Simulation summary

formula & system & functional & result \\
\hline
Si(OEt)4 adsorbed on bare CoSi2(111), ending in a Si-Co-Si trilayer & molecular adsorption, coverage 0.91 nm⁻² & r2SCAN+rVV10 & total Bader charge summed over the adsorbate atoms, net of nuclear charge -1.09 e; adsorbate-induced work-function shift, Δφ -2.01 eV \\
atomic hydrogen adsorbed on molybdenum (110) with fluorine preadsorbed at 7.1 atoms/nm² & supercell area of 1.12 nm² & rev-vdW-DF2 & q_Bader(ads) -0.37 e; ΔWF on adsorption 0.03 eV; ω_max of the adsorbate (harmonic) 1474 1/cm \\